Calculated properties

PbGeSe2 [I41/amd]; LDA (remark: doubtful: the cell and its end members may not have kept one structure); energy of mixing from PbSe and GeSe in the I4/mmm structure 50.97 meV/atom
(11-20) trigonal GaAlN2 surface [#156], 7.9 Å thick film; LDA; electron affinity 3.8 eV
InCu3O2 [R-3m]; PBEsol; lattice constant a 5.705 Å; lattice constant c 9.745 Å; density 6.120 g/cm³; mean distance to the nearest neighbour 1.936 Å; shortest distance between two atoms 1.836 Å
trigonal WMo3S3Se5 [#156], As-for-Se substitution (AsSe) (site 3 of 5), 20% As-doped; HSE06; calculated widest gap near the Fermi level 0.604 eV; calculated gap between filled and empty levels 0.000 eV